a-In–Ga–Zn–O with cation ratio In:Ga:Zn = 2:1:3, O atom (of a hydroxyl; neighbours In at 2.12 Å (which has 4 O), In at 2.32 Å (5 O), In at 2.60 Å (6 O); H at 0.973 Å; 0.97 Å from the defect) at interstitial H (charge +1; as a hydroxyl; nearest metals In at 2.5 Å, In at 2.7 Å, In at 2.8 Å, Zn at 2.9 Å and Zn at 3.1 Å) by r²SCAN (remark: such values missed their lab check; a learned potential made the glass) → oxygen-17 quadrupolar coupling C_Q -5.81 MHz, η_Q 0.79